Calculated properties

With r2SCAN+U+rVV10, we obtain for Rb2WBr6 [#12] a b-axis electron effective mass of 2.6 m0, a conduction-band effective mass at 3° from the c axis of 4.0 m0 and an electron eff. mass (3° off the (100) normal) of 25 m0.
Calculations on NaTi2(P2O7)2 [#1] with r2SCAN+U yield an electron effective mass along [100] of 2.7 m0 and an electron effective mass perpendicular to the ac plane of 39 m0.
Calculations on CoScCl6 [#5] with r2SCAN+U+rVV10 yield a me* (7° from [101]) of 2.5 m0, a b-axis electron effective mass of 7.6 m0 and a me* (7° from [10−1]) of 28 m0.
Calculations on FeP4 [P21/c] with r2SCAN yield a b-axis electron effective mass of 0.46 m0, an electron effective mass along [100] of 1.2 m0 and an effective electron mass along c* of 4.0 m0.